Co3Zr4Ge [Pm, No. 6] by r²SCAN → occupation n_4d per Zr atom 3.1, DOS-weighted average of E − E_F over occupied Zr 4d states -2.04 eV, occupation n_3d per Co atom 7.8, DOS-weighted average of E − E_F over occupied Co 3d states -1.93 eV, occupation n_4s per Ge atom 1.4, DOS-weighted average of E − E_F over occupied Ge 4s states -9.20 eV
TcAgLiCl6 [P-31c, No. 163] by r²SCAN → occupation n_4d per Ag atom 9.9, occupied Ag 4d band centre relative to the VBM -1.82 eV, occupation n_4d per Tc atom 5.1, occupied Tc 4d band centre relative to the VBM -3.16 eV, occupation n_3p per Cl atom 5.5, occupied Cl 3p band centre relative to the VBM -2.69 eV
TiZnAs2O6 [Pm, No. 6] by r²SCAN → occupation n_4p per As atom 1.6, occupied As 4p band centre relative to the VBM -3.49 eV, occupation n_2p per O atom 5.0, occupied O 2p band centre relative to the VBM -2.86 eV
Ag6AuGe [Amm2] by r²SCAN → occupation n_4d per Ag atom 9.9, DOS-weighted average of E − E_F over occupied Ag 4d states -4.88 eV, occupation n_5d per Au atom 9.7, DOS-weighted average of E − E_F over occupied Au 5d states -4.56 eV, occupation n_4s per Ge atom 1.8, DOS-weighted average of E − E_F over occupied Ge 4s states -8.30 eV